Computed values

Crystal & Symmetry & Method & Mixing energy relative to Sc2GeBr2 and Sc2SiBr2 in the R-3m structure [meV per atom] \\
\hline
Sc6SiGe2Br6 & C2/m, #12 & r2SCAN+D3(BJ) & 0.110 \\